Within G0W0 from r2SCAN, LiSr6Al6SbO18 (space group R-3) (start: r²SCAN) is found to have a least direct gap by G0W0 from r2SCAN of 6.75 eV and an excess of the least direct gap over the band gap by G0W0 from r2SCAN of 0.12 eV.

tetragonal DySF (space group P4/nmm, tetragonal) (start: r²SCAN) was studied in G0W0 from r2SCAN (remark: 4f levels left out), where its least direct gap by G0W0 from r2SCAN equals 2.88 eV and its excess of the least direct gap over the band gap by G0W0 from r2SCAN equals 0.00 eV.

Within G0W0 from r2SCAN, orthorhombic ruthenium beryllium silicide (RuBeSi) (space group Fdd2, orthorhombic) (start: r²SCAN) is found to have a least direct gap by G0W0 from r2SCAN of 1.58 eV and an excess of the least direct gap over the band gap by G0W0 from r2SCAN of 0.39 eV.

Within G0W0 from r2SCAN, MgHfN2 (space group R-3m) (start: r²SCAN) is found to have a least direct gap by G0W0 from r2SCAN of 3.57 eV and an excess of the least direct gap over the band gap by G0W0 from r2SCAN of 1.23 eV.

monoclinic Li$_{3}$Ti$_{4}$PdPt$_{3}$In$_{3}$Sn (space group Cm, monoclinic) (start: r²SCAN) was studied in G0W0 from r2SCAN, where its least direct gap by G0W0 from r2SCAN equals 1.00 eV and its excess of the least direct gap over the band gap by G0W0 from r2SCAN equals 0.05 eV.

Within G0W0 from r2SCAN, triclinic cesium lithium zinc bromide (CsLiZn$_{2}$Br$_{6}$) (space group P1, triclinic) is found to have a least direct gap by G0W0 from r2SCAN of 6.33 eV and an excess of the least direct gap over the band gap by G0W0 from r2SCAN of 0.00 eV.

delafossite CuAlO$_{2}$ (space group R$\bar{3}$m, rhombohedral) (start: r²SCAN) was studied in G0W0 from r2SCAN, where its least direct gap by G0W0 from r2SCAN equals 3.21 eV and its excess of the least direct gap over the band gap by G0W0 from r2SCAN equals 0.11 eV.

Within G0W0 from r2SCAN, orthorhombic BeSiS$_{3}$ (space group C222$_{1}$, orthorhombic) is found to have a least direct gap by G0W0 from r2SCAN of 4.55 eV and an excess of the least direct gap over the band gap by G0W0 from r2SCAN of 0.15 eV.